Calculated properties

Q: What does PBEsol give for Sn3Pb2S2Se3 (Imm2) (remark: doubtful: differences from other cells or methods may come from unequal k-meshes, smearings or other settings)?
A: The ω_max(Γ) of the simulation cell is 199.3 1/cm.

Task: estimate the HSE06 result for Ac4SeS3Cl4 (P-43m).
Answer: computed energy band gap 4.48 eV